Simulation summary

ωB97M-V//r²SCAN+rVV10 gives the reaction O-H* + O-Hf(OH)3* → (O)2Hf(OH)2* + H2O (condensation; following O-H* + HfCl4 → O-HfCl3* + HCl and then O-HfCl3* + H2O → O-HfCl2(OH)* + HCl and then O-HfCl2(OH)* + H2O → O-HfCl(OH)2* + HCl and then O-HfCl(OH)2* + H2O → O-Hf(OH)3* + HCl; the grafted Hf is bonded to one O and two OH of the surface) on OH-terminated α-Al2O3(0001) with a bridging-OH coverage of 15.3 per nm² (1.37 nm² slab cell) (remark: not checked against measurements) an E_rxn to the isolated products, best site sampled of 1.11 eV.